Simulation summary

Compound	Case	Theory	Remark	Result
elementary step Al(CH3)I2* → AlI2* + CH3* over Al/Cu-terminated η2-CuAl(001) with lattice axes ordered b < c < a	-	rev-vdW-DF2	-	Al–C distance in the transition state, breaking bond 2.87 Å; absolute value of the transition-state imaginary frequency, frozen slab 43 cm-1; transition-state net Bader charge of the adsorbate -0.54 e; ZPE correction to E_a,fwd -0.02 eV
c-BN	zinc interstitial, neutral defects, 1 × 10²⁰ cm⁻³, 300 K, RTA	PBEsol (partly with r2SCAN force constants) + T-matrix and Boltzmann transport	the same calculation in r2SCAN missed its lab check; from a small supercell, whose images affect the defect strongly	frequency below which phonons contribute 50% of κ_L 11 THz; phonon mean free path ℓ at which the normalised accumulated κ is 50% 59 nm
N-vacancy defect near the interface between Si3N4 and GaN(1-100)	layer: amorphous Si3N4, distance from interface 2: 2.5 Å, bonded atoms: 3 Si	HSE	one site in one model	net spin moment, q = +3 0.00 μB; shortest Si-Si distance across the vacancy in charge state +3 2.89 Å
α-cristobalite SiO2(101) with 4.9 single silanols per nm²	reaction O-GaEt2* + H2O2 → O-GaEt(OOH)* + C2H6 (co-reactant's ligand exchange; following O-H* + GaEt3 → O-GaEt2* + C2H6; the grafted Ga is bonded to one O and one OH of the surface), 1.63 nm² cell	HSE06-D3(BJ)//r2SCAN+rVV10	r2SCAN+rVV10 missed its lab check on barriers	energy barrier relative to the adsorbed reactants 1.17 eV; energy of the transition state with respect to the infinitely separated reactants 0.37 eV; reverse barrier from the adsorbed products 1.22 eV